CsAlC2S5O in P1, No. 1; GGA-PBEsol (remark: doubtful); static dielectric constant κ: 9.8
GaPbIO6 in P312, No. 149, +1% biaxial strain parallel to (0001); GGA-PBEsol; static dielectric constant κ: 17.9